Calculations on Cl on the O site (site 3 of 3) in BaI2O6 (C2/c, no. 15) (1 in 24) with r²SCAN+D4 yield a substitution energy E_sub of 1.85 eV. Calculations on WTiO4(010) (P21212, no. 18) (9.9 Å film) with PBEsol yield a surface energy σ of 0.93 J/m². With PET-OMat-S (machine-learned potential), we obtain for Zr on the Ca site in CaAgZn4 (F-43m, no. 216) (1 in 4) a substitution energy E_sub of 0.41 eV. With MACE-MPA-0 (machine-learned potential), we obtain for a neutral O interstitial in K4ThO4 (C2/m, no. 12) (27-atom cell, from the pure elements) a formation energy of -0.84 eV. With r2SCAN, we obtain for a neutral Sr interstitial in Sr2AuAg3Al4 (P-4m2, no. 115) (30-atom cell) a maximum host-atom displacement of 1.347 Å. Calculations on a neutral Cu-on-Ag antisite in AgCu2 (Fd-3m) (48-atom cell) with HSE06 yield a density of electronic states g(E) within roughly 0.4 eV on either side of the Fermi level of 0.232 states/eV per atom. With optB88-vdW, we obtain for Rh substituting for Ta in TaB2 (P-3m1) (1 in 18) (remark: doubtful: it includes the strain energy of another functional's geometry) a substitution energy E_sub of 1.51 eV. Calculations on the (110) surface of Ti2FePtSb2 (I-42d) (4.3 Å film) with HISS yield an electron affinity (EA) of 3.71 eV. Calculations on CaAg2Ga(10-10) (R-3m, no. 166) (5.2 Å film) with r2SCAN yield a surface energy σ of 0.72 J/m². With r²SCAN+D3(BJ), we obtain for a neutral B interstitial defect in Sc2HfIr9 (P4/mmm, no. 123) (24-atom cell, from the pure elements) a formation energy of -1.66 eV. With r2SCAN, we obtain for a (100) film of SrRhZn (about 9 Å thick (on the ordered crystal's own axes), with Ru for the outermost Rh) (remark: doubtful) a vacuum work function of 2.17 eV. With HSE06, we obtain for the (001) surface of LaBrI2 (P21/m) (15.0 Å film) a computed minimum direct band gap of 3.736 eV. Calculations on Zn on the Tl site in DyTl3 (Pm-3m, no. 221) (1 in 24) with PBEsol yield a spin polarization near the Fermi level of -70.82 % and a largest on-site spin moment of 4.614 μB. Calculations on RhPt2Zn(100) (I4/mmm, no. 139) (5.8 Å film) with r2SCAN yield a vacuum work function of 5.21 eV. With HSE06, we obtain for NiV2S4(010) (C2/m, no. 12) (4.8 Å film) (remark: doubtful: it includes the strain energy of another functional's geometry) a surface energy σ of 0.55 J/m². With PBEsol, we obtain for YNiO3 (Pnma, no. 62) an atomic volume of 10.3 A^3/atom.